HSE06@PBE predicts that a K2PtC2(11-20) slab (P-3m1) (12.7 Å film) has an IP of 3.23 eV.

PBEsol predicts that a Ni2PAs(010) slab (C2/m) (3.5 Å film) (remark: doubtful) has a density of electronic states g(E) within roughly 0.2 eV on either side of the Fermi level of 0.392 states/eV per atom.

PBEsol predicts that a neutral missing bismuth atom (v_Bi) (site 1 of 2) in LaBi2FeO6 (R3) (30-atom cell) (remark: doubtful: the moment doesn't fit the electron count, so bands are partly filled on this k-mesh) has a total spin moment ms of the cell of 11.12 Bohr magnetons and a highest spin moment of any atom of 3.912 Bohr magnetons.

non-SCC DFTB+LJ (tight binding) predicts that a C4Si(10-11) slab (R-3m) (7.1 Å film) has a surface energy per unit area of 1.57 J/m2.

Experiment gives GeS (Pnma) a band gap of 1.65 eV (orthorhombic, direct). HSE06 predicts that α-germanium(II) sulfide has a calculated energy band gap of 1.96 eV.

PBE predicts that an Al3As2Bi(100) slab (I-4m2) (4.2 Å film) has an IP of 4.58 eV.

PBEsol gives a tungsten atom occupying a molybdenum lattice site (W_Mo) in α-molybdenum digermanide (12.5% W) a density of electronic states g(E) within roughly 0.4 eV on either side of the Fermi level of 0.146 states/eV per atom.

HSE06@PBE predicts that a Li2TaNbO6(11-20) slab (R-3) (10.4 Å film) (remark: doubtful: the cells may differ in a second way, such as a distortion that only some of them made, so their differences needn't come from the stated change) has an IP of 8.03 eV.

LDA gives a sheet of TaSnS4 (P2/m) (2 layers) a work function φ of 5.81 eV.

AM05 predicts that a silicon atom occupying an indium lattice site (Si_In) in HgIn (R-3m) (under +2.4% of biaxial strain in the (0001) plane, 12.5% Si) has a density of electronic states g(E) within roughly 0.4 eV on either side of the Fermi level of 0.401 states/eV per atom.

PET-OMAD-S+D3(BJ) (machine-learned potential) gives 1T-hafnium(IV) sulfide (P-3m1) a V/N of 20.3 Å³/atom.

HSE06@PBE gives the (100) surface of ZrOSe (P4/nmm) (7.3 Å film) a calculated energy band gap of 2.20 eV.

PBE gives NaLi3F4 (Pm-3m) a mean electronic dielectric constant ε∞ of 1.983, an orientationally averaged refractive index in the long-wavelength limit of 1.408 and a birefringence (ne − no) of 0.000.

PBEsol predicts that La2ScAlO6 (R-3) has a ΔHf of -3.50 eV per atom.

PBE+D3(BJ) gives an aluminum atom occupying a silicon lattice site (Al_Si) in willemite-II trisilicon tetranitride (1 in 12) a total spin moment ms of the cell of 1 Bohr magnetons and a highest spin moment of any atom of 0.102 Bohr magnetons.

PBE predicts that a neutral missing zirconium atom (v_Zr) in monoclinic zirconium oxide (24-atom cell) (remark: doubtful: the moment doesn't fit the electron count, so bands are partly filled on this k-mesh) has a total spin moment ms of the cell of 2.335 Bohr magnetons and a highest spin moment of any atom of 0.715 Bohr magnetons.

PBE predicts that a slab model of the (10-10) surface of Fe2Ni (about 10 Å thick ({211} on the underlying cubic axes)) has a density of electronic states g(E) within roughly 0.2 eV on either side of the Fermi level of 1.055 states/eV per atom, a DOS spin polarization near EF of -63.22 % and a highest spin moment of any atom of 2.815 Bohr magnetons.

HSE06@PBE predicts that MgHgSe2 (P3m1) has a calculated lowest direct bandgap of 1.182 eV.

PET-MAD-S 1.6 (machine-learned potential) predicts that a PdAl2(311) slab (Fm-3m) (3.6 Å film) has a surface energy per unit area of 1.65 J/m2.

PBEsol predicts that ZnAsS (Pnma) has a V/N of 21.9 Å³/atom.

PBE+D3(BJ) predicts that InGaAl6 (Immm) (remark: doubtful: it includes the strain energy of another functional's geometry) has a ΔHf of 0.11 eV per atom.

r2SCAN+rVV10 predicts that a germanium atom occupying a gallium lattice site (Ge_Ga) in Ga2S2Te (I41md) (1 in 12) has a total spin moment ms of the cell of 1 Bohr magnetons and a highest spin moment of any atom of 0.185 Bohr magnetons.

PET-MAD-S 1.6+D3(BJ) (machine-learned potential) predicts that a neutral S vacancy (site 2 of 4) in SnSSe (P3m1) (36-atom cell, from the pure elements) has a ΔEf of 1.69 eV.

Experimentally, Mg0.5Zn0.5O (alloy) has a band gap of 4.5 eV (film, metastable solid solution). r2SCAN+D4 predicts that a neutral magnesium-on-zinc antisite (Mg_Zn) in MgZnO2 (R-3m) (under -1.5% of biaxial strain in the (0001) plane ({111} on the underlying cubic axes), 28-atom cell) has a calculated largest eigenvalue gap in the neighborhood of the Fermi level of 3.645 eV and a calculated energy of the lowest unoccupied state relative to the highest occupied state of 3.645 eV.